Relaxed structures from a DFT study of gaseous ZrCl3(dmae); name: trichloro(2-dimethylaminoethoxo)zirconium

They can include metastable forms and fragments. An ion may have rearranged or come apart. Learned potentials proposed many of the starting structures.

The neutral form of ZrCl3(dmae) (4 C, 3 Cl, 10 H, 1 N, 1 O and 1 Zr atoms, singlet), relaxed in ωB97X-D3(BJ):
20
pbc="F F F"
Zr 0.631 1.15 1.639
Cl 2.876 0.9 0.954
Cl 0.762 2.935 3.172
Cl -0.147 -0.543 3.12
O -0.426 2.027 0.281
C -0.705 1.596 -1.031
C 0.098 0.326 -1.295
N 0.049 -0.524 -0.086
C -1.324 -1.021 0.132
C 0.962 -1.672 -0.212
H -0.423 2.38 -1.753
H -1.79 1.423 -1.139
H 1.154 0.585 -1.47
H -0.276 -0.221 -2.181
H -1.323 -1.736 0.963
H -1.999 -0.196 0.397
H -1.701 -1.519 -0.78
H 0.625 -2.354 -1.013
H 0.984 -2.218 0.741
H 1.974 -1.317 -0.439

The cation of ZrCl3(dmae) (4 C, 3 Cl, 10 H, 1 N, 1 O and 1 Zr atoms, charge +1, doublet), relaxed in ωB97X-D3(BJ):
20
pbc="F F F"
Zr -2.28 1.509 -0.694
Cl -2.972 -0.113 0.848
Cl -3.355 3.541 -0.476
Cl -2.387 0.561 -2.817
O -0.425 1.643 -0.307
C 0.897 1.56 0.12
C 1.51 0.213 -0.31
N 0.722 -0.897 0.192
C 0 -1.744 -0.727
C 0.603 -1.126 1.611
H 0.947 1.677 1.215
H 1.504 2.36 -0.336
H 2.529 0.129 0.106
H 1.552 0.141 -1.405
H 0.723 -2.446 -1.187
H -0.777 -2.307 -0.197
H -0.435 -1.132 -1.533
H 0.671 -2.207 1.812
H -0.403 -0.787 1.927
H 1.377 -0.576 2.159

The anion of ZrCl3(dmae) (4 C, 3 Cl, 10 H, 1 N, 1 O and 1 Zr atoms, charge -1, doublet), relaxed in ωB97X-D3(BJ):
20
pbc="F F F"
Zr 0.619 1.13 1.696
Cl 2.926 0.788 0.786
Cl 0.228 2.779 3.487
Cl 0.406 -0.894 3.147
O -0.24 2.155 0.197
C -0.582 1.672 -1.059
C 0.111 0.331 -1.307
N 0.014 -0.514 -0.107
C -1.367 -0.927 0.155
C 0.869 -1.697 -0.233
H -0.272 2.378 -1.857
H -1.684 1.563 -1.154
H 1.182 0.508 -1.483
H -0.313 -0.188 -2.195
H -1.386 -1.543 1.064
H -2 -0.047 0.328
H -1.78 -1.508 -0.697
H 0.534 -2.34 -1.074
H 0.829 -2.268 0.705
H 1.906 -1.378 -0.397

The neutral form of ZrCl2(dmae) (4 C, 2 Cl, 10 H, 1 N, 1 O and 1 Zr atoms, doublet), relaxed in ωB97X-D3(BJ):
19
pbc="F F F"
Zr 1.012 1.583 1.069
Cl -0.511 3.279 0.278
Cl 1.664 1.996 3.315
O 2.18 0.2 0.3
C 1.774 -1.008 -0.284
C 0.315 -1.245 0.097
N -0.431 0.029 -0.036
C -1.762 -0.079 0.582
C -0.563 0.41 -1.455
H 1.901 -0.969 -1.382
H 2.393 -1.846 0.082
H -0.158 -2.041 -0.508
H 0.263 -1.542 1.157
H -2.37 -0.853 0.08
H -2.273 0.89 0.51
H -1.652 -0.343 1.644
H -1.185 1.309 -1.531
H 0.425 0.64 -1.881
H -1.021 -0.41 -2.038

The cation of ZrCl2(dmae) (4 C, 2 Cl, 10 H, 1 N, 1 O and 1 Zr atoms, charge +1, singlet), relaxed in ωB97X-D3(BJ):
19
pbc="F F F"
Zr 0.933 1.577 0.903
Cl 0.566 3.606 -0.15
Cl 0.624 1.305 3.18
O 2.162 0.379 0.115
C 1.809 -0.925 -0.348
C 0.39 -1.204 0.15
N -0.436 0.042 0.021
C -1.74 -0.111 0.72
C -0.661 0.401 -1.408
H 1.885 -0.942 -1.446
H 2.511 -1.669 0.055
H -0.093 -2.036 -0.391
H 0.412 -1.462 1.22
H -2.344 -0.888 0.226
H -2.29 0.841 0.684
H -1.568 -0.393 1.767
H -1.313 1.282 -1.464
H 0.293 0.636 -1.901
H -1.141 -0.44 -1.933

The anion of ZrCl2(dmae) (4 C, 2 Cl, 10 H, 1 N, 1 O and 1 Zr atoms, charge -1, singlet), relaxed in ωB97X-D3(BJ):
19
pbc="F F F"
Zr 0.605 1.872 1.059
Cl -0.716 1.141 3.02
Cl 1.342 4.133 1.523
O 1.584 1.387 -0.622
C 1.365 0.333 -1.489
C -0.065 -0.174 -1.307
N -0.39 -0.248 0.126
C -1.827 -0.459 0.305
C 0.37 -1.308 0.797
H 1.496 0.641 -2.548
H 2.092 -0.489 -1.313
H -0.757 0.558 -1.75
H -0.225 -1.16 -1.797
H -2.152 -1.404 -0.179
H -2.061 -0.489 1.376
H -2.37 0.39 -0.137
H 0.211 -2.289 0.302
H 1.444 -1.067 0.788
H 0.052 -1.366 1.846
